Simulation summary

WReTe4 [P-3m1, no. 164], m/n superlattice, m = 2, n = 2 by rev-vdW-DF2 -> net spin moment 0.11 μB/atom
L21 AlCo2Ta by DFT (r2SCAN) -> average DOS within approximately ±0.4 eV of the Fermi level 0.223 states/eV per atom, spin polarisation of the electronic states near the Fermi level 96.62 %, Voigt–Reuss–Hill shear modulus 121.0 GPa, E_VRH 305.5 GPa, elastic stiffness c11 334.6 GPa, elastic stiffness c12 153.8 GPa
WMoBa2O8 [I-4, no. 82], m/n superlattice, m = 1, n = 1 by rSCAN (remark: doubtful: it includes the strain energy of another functional's geometry) -> ΔH_f -2.84 eV per atom
Cs2PdBiSb [C2/m], 2 + 2 superlattice by DFT (r2SCAN) (remark: doubtful: differences from other cells or methods may come from unequal k-meshes, smearings or other settings) -> cell volume per atom 40.8 Å³/atom
In4Sr3BaAs4 [I4mm, no. 107] by DFT (LDA) -> average DOS within approximately ±0.4 eV of the Fermi level 0.325 states/eV per atom
SnHfZn2O6 [R3, no. 146], m/n superlattice, m = 1, n = 1 by optB88-vdW -> theoretical bandgap 2.86 eV
LaYMgGa [P4mm] by TASK -> theoretical bandgap 0.00 eV
Zr2Fe3W [R-3m] by DFT (PBEsol) -> net spin moment 0.26 μB/atom
Rh2AlGa [Fm-3m], 1 + 1 superlattice by MS2 (remark: doubtful: it includes the strain energy of another functional's geometry) -> ΔH_f -0.92 eV per atom
Mn2Fe4SnSi [P4/nmm], 2 + 2 superlattice by PBEsol+DMFT -> theoretical bandgap 0.00 eV
Ni4ZrMg [F-43m, no. 216] by EAM (force field) -> Poisson's ratio (Hill) 0.323, polycrystalline longitudinal sound velocity 5.628 km/s, transverse wave speed c_T in a polycrystalline solid 2.875 km/s, θ_D from the mean sound velocity 398.9 K
PtNiNb2Ge2 [Pmc2_1, no. 26], m/n superlattice, m = 1, n = 1 by optB88-vdW -> average DOS within approximately ±0.4 eV of the Fermi level 0.622 states/eV per atom